## Ba4In6O13 [Iba2]
HSE06 results
formation energy per atom: -1.98 eV atom⁻¹

## Zr2Fe3Ga [P63/mmc, no. 194]
r2SCAN results
formation energy per atom: -0.33 eV atom⁻¹